DFT results

Calculations on O substituting for F (next to 6 F and 3 La) in LaF3 [P-3c1] (1 in 54) with r2SCAN meta-GGA yield a substitutional energy of 4.09 eV.